First-principles data

* TiUNa<sub>2</sub>O<sub>6</sub> (R3): DFT (r2SCAN) density ρ 5.31 g/cc, formation energy with respect to competing phases 27 meV per atom, atomisation energy per atom 5.89 eV per atom
* W<sub>16</sub>RuSc<sub>15</sub>N<sub>48</sub> (P1): DFT (r2SCAN) E<sub>f</sub> -1.03 eV per atom